First-principles data

When the scandium-titanium pair (Sc_Si–Ti_Si) in 4H-SiC (4H polytype, charge -1, on the Si site with 4 C at 1.88 to 1.89 Å) is calculated with r2SCAN (remark: such values missed their lab check), the initial-state Si 2p binding-energy shift from the perfect crystal (one atom 2.7 Å from the defect's centre, the higher in value of 2 sorts there) is -0.41 eV, the initial-state C 1s binding-energy shift from the perfect crystal (one atom 3.4 Å from the defect's centre, the lower in value of 2 sorts there) is -0.74 eV, the initial-state C 1s binding-energy shift from the perfect crystal (one atom 3.4 Å from the defect's centre, the higher in value of 2 sorts there) is -0.14 eV, the initial-state Si 2p binding-energy shift from the perfect crystal (one atom 3.4 Å from the defect's centre) is -0.48 eV, the initial-state C 1s binding-energy shift from the perfect crystal (one atom 3.5 Å from the defect's centre) is -1.31 eV and the initial-state Si 2p binding-energy shift from the perfect crystal (one atom 4.0 Å from the defect's centre) is -0.28 eV.